compound	symmetry	method	calculated band gap [eV]
PtSr3I4	P63/m	HSE06	0.29